Computed values

Sc2Te3 in P21/m, at 600 K / r2SCAN+rVV10 / median phonon MFP for thermal transport: 23 nm / median speed of heat-carrying phonons: 1.9 km/s / median relaxation time τ of the heat carriers: 11 ps
Al2CTe in I-42d, at 300 K / r2SCAN meta-GGA / median phonon MFP for thermal transport: 190 nm / median speed of heat-carrying phonons: 3.3 km/s / median relaxation time τ of the heat carriers: 53 ps
monoclinic AlCrGa2S6 in C2/c, at 600 K / r2SCAN meta-GGA / median phonon MFP for thermal transport: 65 nm / median speed of heat-carrying phonons: 3.7 km/s / median relaxation time τ of the heat carriers: 15 ps
trigonal AsCrO6Sr in P312, at 600 K / r2SCAN+U / median phonon MFP for thermal transport: 8.7 nm / median speed of heat-carrying phonons: 3.4 km/s / median relaxation time τ of the heat carriers: 2.8 ps